Calculated properties

At the r²SCAN level, SnHfO4 [P2/c] shows an atomic volume of 12.1 Å3/atom.

According to r²SCAN, an isolated Cu solute atom in Ga4Fe [Im-3m] has a copper heat of solution of 0.46 eV, a heat of solution of copper at its solubility limit of 0.76 eV, a volume change per Cu solute atom of -5.4 Å3 and a heat of solution at saturation minus that from the element of 0.30 eV.

At the r2SCAN+rVV10 level, CdMgTe2 [R32] shows a K0 of 31 GPa.

At the HSE level, V3Si2O8 [Cmce] shows a site magnetic moment (max.) of 2.04 μB, a saturation magnetisation μ_0M_s of 0.00 T and an energy by which FM order is favored over the best competing order of -107 meV per magnetic atom.